[PET-OMAD-S (machine-learned potential)] hexagonal La2O3 (P-3m1), -1.5% uniaxial strain along [11-20] (remark: doubtful: it relaxed to a cell whose proportions differ from the given one's by over 8%): strain energy per atom = 2.836 meV/atom, uniaxial stress σ (positive in tension) = -3.213 GPa
[HSE06] Sr2Ag2PAs (#187): V/N = 24.3 Å^3/atom
[r²SCAN] Ti5Rh3 (P4/mmm): V/N = 15.1 Å^3/atom
[vdW-DF-cx] Ru2IrCuAl2 (#22): N(E) within ~0.2 eV of E_F = 0.868 states/eV per atom
[r2SCAN+D3(BJ)+SOC] B2Al3As5 (#119): calculated VBM–CBM gap = 0.74 eV
[PBEsol] NaMgP (#129) (remark: without LO-TO splitting): highest optical phonon frequency at Γ = 359 1/cm
[PET-MAD-S 1.6 (machine-learned potential)] Mg2CdZn2O5 (#166): polycrystalline shear modulus in the Voigt-Reuss-Hill approximation = 79.71 GPa, isotropic Young's modulus in the Voigt–Reuss–Hill (VRH) scheme = 205.8 GPa, single-crystal elastic constant C11 = 279.8 GPa, single-crystal elastic constant C12 = 110.1 GPa, single-crystal elastic constant C13 = 98.21 GPa, single-crystal elastic constant C33 = 303.0 GPa
[optPBE-vdW] TaPd2 (Immm), +3.6% biaxial strain in the (001) plane, other dimensions held (remark: doubtful: the average over energy may be far from the value at the Fermi level itself, and can even change the other way): N(E) within ~0.2 eV of E_F = 0.663 states/eV per atom
[HSE06] BaLaS2F (P4/nmm), -1% biaxial strain in the (100) plane: calculated VBM–CBM gap = 1.25 eV
[PBEsol] CaAgSb (#186) (remark: without LO-TO splitting): highest optical phonon frequency at Γ = 219 1/cm
[r²SCAN] TiNi3Li2 (#123): V/N = 11.7 Å^3/atom
[PBEsol] Li2ZnSc2Se4S (Cm): formation energy = -1.26 eV atom⁻¹
[r2SCAN+rVV10+SOC] Ba2PdCuAl6 (#166): V/N = 22.5 Å^3/atom
[HSE06] NbAl2 (#59): N(E) within ~0.2 eV of E_F = 0.423 states/eV per atom
[r²SCAN] trigonal dititanium carbide (#166): ρλ perpendicular to the c-axis = 10.23 10⁻¹⁶ Ω m², ρλ along the c-axis = 19.48 10⁻¹⁶ Ω m², relative total energy (Fd-3m phase taken as zero) = 15.22 meV/atom
[PET-MAD-S 1.6+D3(BJ) (machine-learned potential)] ScBiSb2Se2Te4 (#6), +1.5% biaxial strain in the (010) plane: lowest Γ-point phonon frequency excluding acoustic modes (imaginary reported as negative) = 36.47 1/cm
[PBEsol] Pt5Cu (P4/mmm): calculated VBM–CBM gap = 0.00 eV
[BEEF-vdW] Ca4Zr3PbO12 (#229): V/N = 14.5 Å^3/atom
[r²SCAN] trigonal BaSi2 (P-3m1), +1.5% biaxial strain in the (10-10) plane: cell length c = 5.459 Å, calculated density = 4.107 g/cm^3, nearest-neighbor distance averaged over all atoms = 2.739 Å, shortest Ba nearest-neighbour distance = 3.332 Å, maximum first-shell bond length around barium = 3.340 Å, out-of-plane strain normal to (10-10) = -0.939 % [expt.: BaSi2 (high-pressure form, EuGe2 type, P-3m1): a = 4.047, c = 5.33 Å (X-ray diffraction), density = 4.26 g/cm³]
[HSE06] RhPdO2 (#166), -2% uniaxial strain along [11-20]: lowest Γ-point phonon frequency excluding acoustic modes (imaginary reported as negative) = 153.3 1/cm
[M06-SX] Zr2SnS6 (#164): calculated VBM–CBM gap = 2.01 eV
[HSE06] caesium zirconium chloride (#164): length of lattice vector a = 7.416 Å, cell length c = 6.229 Å, calculated density = 3.188 g/cm^3, nearest-neighbor distance averaged over all atoms = 2.748 Å, shortest Zr nearest-neighbour distance = 2.472 Å, maximum first-shell bond length around zirconium = 2.472 Å [expt.: Cs2ZrCl6 (cubic, Fm-3m): density = 3.33 g/cm³]
[HSE06] B2NP (#31), +1.8% shear strain between [100] and [010]: calculated VBM–CBM gap = 1.00 eV
[vdW-DF-cx] VAu5 (#10): N(E) within ~0.4 eV of E_F = 0.694 states/eV per atom, largest atomic spin magnetic moment = 2.314 μB